Calculated properties

When AgHg2InSe4 (silver mercury indium selenide) (I-42m, tetragonal) is calculated with DFT-PBEsol, the elastic constant C44 is 21.27 GPa, the Poisson's ratio (Hill average) is 0.375, the longitudinal speed of sound in a polycrystal is 3.218 km/s, the transverse speed of sound in a polycrystal is 1.439 km/s and the elastic Debye temperature is 159.0 K.
We ran MACE-MPA-0 (machine-learned potential) on AgCdAsS4 (I-4, tetragonal) and found that its elastic constant C44 is 15.84 GPa, its Poisson's ratio (Hill average) is 0.257, its longitudinal speed of sound in a polycrystal is 3.241 km/s, its transverse speed of sound in a polycrystal is 1.854 km/s and its elastic Debye temperature is 211.6 K.